First-principles data

| Compound | Case | Theory | Remark | Result |
|---|---|---|---|---|
| the reaction SiCl2I* → SiClI* + Cl* on Si-terminated Mo3Si(110) | - | RPBE//rev-vdW-DF2 | not checked against measurements | reaction energy with each species adsorbed separately 0.10 eV |
| the aqueous equilibrium [Ta(O2)2(OH)2(H2O)]⁻ ⇌ [Ta(O2)2(OH)3]²⁻ + H⁺ | ligand, in any protonation state: peroxide | ωB97M-V/SMD//B3LYP-D4 with 12 explicit outer waters plus a DLPNO-CCSD(T) correction found without them | the same calculation in ωB97M-V/SMD missed its lab check; the method's mean absolute error on like measurements is 1.9 log units | pK_a at 25 °C 9.9 |